We ran MACE-MPA-0 (machine-learned potential) on La₃In₂ (Immm) and found that its G_Hill is 18.78 GPa, its Young's modulus (Voigt–Reuss–Hill average) is 48.39 GPa, its Hill-averaged Poisson ratio is 0.288, its longitudinal wave velocity of the polycrystalline aggregate is 3.086 km s⁻¹, its isotropic aggregate V_S is 1.683 km s⁻¹ and its Debye characteristic temperature from elastic data is 175.3 K.